First-principles data

At the harmonic transition-state theory on r2SCAN+rVV10//rev-vdW-DF2 level, the reaction Ru(C6H6)(chd)* → Ru(cyclo[CH2CHCHCHCHCH])(C6H6)* + H* on Ru(10-15) precovered with 5.9 CO per nm² (1.69 nm² cell, chd: 1,3-cyclohexadiene) (remark: the same calculation in rev-vdW-DF2 missed its lab check on clean surfaces' barriers; any barrier to entering the layer is left out; may be too fast, as any rise to the separated fragments isn't counted) shows a decadic logarithm of the reactive sticking coefficient at 300 °C in the absence of blocking by the layer of 0.0.

At the HSE06 ΔSCF on r2SCAN geometries level, the Ge_{Y}-H_{i} complex in bixbyite Y2O3 (charge +2, on the Y site with 6 O at 2.25 to 2.33 Å, atom: Y with 6 O at 2.22 to 2.42 Å and 1 H at 2.33 Å, 2.3 Å from the defect) (remark: such values missed their lab check, which had only other elements) shows an yttrium 3d core-electron binding energy minus its value at the same site in the defect-free lattice of 0.75 eV and an Y 3d core-level binding energy shift relative to the average over Y sites in the perfect crystal of 0.72 eV.